Calculated properties

## Gd2MnCrO6 [P21/c]
r²SCAN+U results
magnetization: 0.72 T

## WFeIr2 [I4/mmm]
r2SCAN meta-GGA results
magnetization: 0.57 T
spin polarization of the density of states at the Fermi level: -18 %

## Fr3Rb2(O2)4 [C2/m]
r²SCAN+rVV10 results
magnetization: 0.11 T
spin polarization of the density of states at the Fermi level: -100 %

## K6NaF8 [P-31m]
r2SCAN meta-GGA results
magnetization: 0.043 T
spin polarization of the density of states at the Fermi level: -100 %

## Fe13Si3 [Amm2]
r2SCAN meta-GGA results
magnetization: 2.03 T
spin polarization of the density of states at the Fermi level: -35 %

## C22H28CoN2O10 [P-1]
r²SCAN+rVV10 results
magnetization: 0.061 T

## Ti3Ta2Mn3 [Immm]
r2SCAN meta-GGA results
magnetization: 0.32 T
spin polarization of the density of states at the Fermi level: -55 %

## Y12Fe6Ge [Im-3]
r2SCAN meta-GGA results
magnetization: 0.22 T
spin polarization of the density of states at the Fermi level: -12 %